1. La/P co-doped tetragonal HfO₂ (P42/nmc) with 6.25% La and 6.25% P on the cation sites, fully relaxed, single Hf₂₈La₂P₂O₆₄ SQS: r2SCAN+rVV10 (remark: the tetragonal cell is distorted, and is tetragonal only on average) effective coordination number around O 2.9, mean bond distance of O to its bonded neighbours 2.057 Å
2. layered hexagonal ZnO co-doped with 16.7 cat% Li and 16.7 cat% Al, held flat, fully relaxed, single Zn₃₂Li₈Al₈O₄₈ SQS: r2SCAN+rVV10 effective coordination number around O 4.2, mean bond distance of O to its bonded neighbours 1.970 Å
3. Ca/W co-doped tetragonal ZrO₂ (P42/nmc) with 3.12% Ca and 3.12% W on the cation sites, fully relaxed, single Zr₃₀CaWO₆₄ SQS: r2SCAN+rVV10 effective coordination number around O 3.2, mean bond distance of O to its bonded neighbours 2.136 Å
4. Hf₀.₅Zr₀.₅O₂ (polar orthorhombic Pca2₁) doped with La on 12.5% of the cation sublattice and charge-balanced by vacancies on 3.12% of O sites, 0% biaxial strain relative to the polar phase's (111) plane, lowest-energy orientation for this phase, one Hf₁₄Zr₁₄La₄O₆₂ SQS cell: r2SCAN+rVV10 effective coordination number around O 3.2, mean bond distance of O to its bonded neighbours 2.145 Å
5. rock salt Zn0.67Mg0.33O with In on 12.5% of the cation sites and compensating vacancies on 6.25% of the cation sites, stress-free, one quasi-random Zn23Mg16In6O48 cell: r2SCAN+rVV10 effective coordination number around O 5.4, mean bond distance of O to its bonded neighbours 2.118 Å
6. Sc/Mo co-doped tetragonal HfO₂ (P42/nmc) with 6.25% Sc and 3.12% Mo on the cation sites, fully relaxed, single Hf₂₉Sc₂MoO₆₄ SQS: r2SCAN+rVV10 effective coordination number around O 3.2, mean bond distance of O to its bonded neighbours 2.117 Å
7. polar orthorhombic (Pca21) Hf0.5Zr0.5O2 with Sc on 3.12% of the cation sites and H on 1.56% of the anion sites, stress-free, one quasi-random Zr16Hf15ScO63H cell: r2SCAN+rVV10 effective coordination number around O 3.4, mean bond distance of O to its bonded neighbours 2.137 Å, effective coordination number around H 3.0, mean bond distance of H to its bonded neighbours 2.182 Å
8. polar orthorhombic (Pca21) Hf0.5Zr0.5O2 with Gd on 12.5% of the cation sites and compensating vacancies on 3.12% of the O sites, clamped to the polar phase's (111) plane at +2% biaxial strain, in its own lowest orientation, one quasi-random Hf14Zr14Gd4O62 cell: r2SCAN+rVV10 (remark: the best-oriented polar phase is strongly distorted) effective coordination number around O 3.3, mean bond distance of O to its bonded neighbours 2.156 Å
9. Hf₀.₅Zr₀.₅O₂:La,H (Pbcn, La cation fraction 3.12%, H anion fraction 1.56%), fully relaxed, single Zr₁₆Hf₁₅LaO₆₃H SQS: r2SCAN+rVV10 effective coordination number around O 2.9, mean bond distance of O to its bonded neighbours 2.090 Å, effective coordination number around H 2.8, mean bond distance of H to its bonded neighbours 2.106 Å
10. Hf₀.₅Zr₀.₅O₂ (polar orthorhombic Pca2₁) doped with Lu on 6.25% of the cation sublattice and charge-balanced by vacancies on 1.56% of O sites, -2% biaxial strain relative to the polar phase's (001) plane, lowest-energy orientation for this phase, one Hf₁₅Zr₁₅Lu₂O₆₃ SQS cell: r2SCAN+rVV10 effective coordination number around O 3.4, mean bond distance of O to its bonded neighbours 2.136 Å
11. Hf₀.₂₅Zr₀.₇₅O₂ (polar orthorhombic Pca2₁) doped with Ga on 12.5% of the cation sublattice and charge-balanced by vacancies on 3.12% of O sites, fully relaxed, single Zr₂₁Hf₇Ga₄O₆₂ SQS: r2SCAN+rVV10 (remark: the polar phase is strongly distorted) effective coordination number around O 3.2, mean bond distance of O to its bonded neighbours 2.104 Å
12. Hf₀.₅Zr₀.₅O₂ (polar orthorhombic Pca2₁) doped with Sc on 12.5% of the cation sublattice and charge-balanced by vacancies on 3.12% of O sites, 0% biaxial strain relative to the polar phase's (001) plane, lowest-energy orientation for this phase, one Hf₁₄Zr₁₄Sc₄O₆₂ SQS cell: r2SCAN+rVV10 effective coordination number around O 3.4, mean bond distance of O to its bonded neighbours 2.133 Å